Computed values

| Crystal | Space group | Case | Method | Adsorption energy of CO by HSE06 [eV] |
|---|---|---|---|---|
| monoclinic CuAlP2S6 | P2_1 | (001) slab, slab: large | the study of adsorption in HSE06 (starting from r²SCAN+rVV10's structures) | -0.21 |
| Ag2HgGeTeS3 | Cm | (010) surface | the study of adsorption in HSE06 (starting from r²SCAN+rVV10's structures) | -0.23 |
| tetragonal Zn2GeSe4 | I-42m | (101) slab | the study of adsorption in HSE06 (starting from r²SCAN's structures) | -0.29 |
| KZnScTe3 | Cmcm | (010) surface | the study of adsorption in HSE06 (starting from r²SCAN+rVV10's structures) | -0.14 |
| BaLa2ZnO5 | I4/mcm | (112) surface | the study of adsorption in HSE06 (starting from r²SCAN's structures) | -0.98 |